PW91 gives a (112̄0) slab of FeMo₂ (space group No. 164) (film 6.5 angstroms in thickness) a work function of 4.37 eV. WC predicts that Liᵢ⁰ in CuPt-type InGaP₂ (28-atom supercell, referenced to the pure elements) (remark: doubtful: it includes the strain energy of another functional's geometry) has a defect formation energy of 0.08 eV. DFT (PBE) gives Cd₂AsCl (space group No. 156) (at a (0001) biaxial strain of -1.2%, indices referred to the ordered structure's axes) a lattice constant a of 4.454 Å and a lattice constant c of 7.170 Å. DFT (PBE) predicts that P_Si (site 1 of 2) in TiSi₂TaC₄ (space group No. 156) (dopant: P, 25%) has a lattice constant a of 3.180 Å, a lattice constant c of 11.03 Å, a mean distance from the doped site to its 4 nearest neighbours of 1.900 Å and a change in volume per atom of -0.823 %. PBE+D3 gives a (101̄0) slab of wurtzite AlP (space group No. 186) (film 6.6 angstroms in thickness) a surface energy of 0.94 J/m2. PET-MAD-S 1.6 (machine-learned potential) predicts that Cd₂HgS₂Te (space group No. 156) has a volume of 28.7 Å³/atom. DFT-LDA predicts that Te_Ti⁰ in TiSTe (space group No. 156) (supercell of 27 atoms) has a density of states within about 0.4 eV of the Fermi level of 0.453 states/eV per atom. PET-OMat-S (machine-learned potential) gives a neutral In vacancy (site 2 of 2) in Sc3In2AlN6 (space group P3m1) (36-atom cell, from the pure elements) a defect formation energy of 6.12 eV. DFT (PBE) gives a (101̄0) slab of NiAl (space group No. 166) (film 5.5 angstroms in thickness) a mean distance to the nearest neighbour of 2.416 Å, a distance between the film's outermost nuclei of 4.764 Å and a shortest distance between two atoms of 2.360 Å. DFT (PBE) gives a (010) slab of Ag₂S (space group No. 63) (film 11.1 angstroms in thickness) an ionization energy of 5.52 eV. PET-OMat-S (machine-learned potential) predicts that CrMnTe₂ (space group No. 123) has a volume of 23.6 Å³/atom. LAK gives Pd₂Au₃Cu₂Si₃ (space group No. 10) (remark: doubtful: it includes the strain energy of another functional's geometry) an energy of formation of 0.00 eV/atom.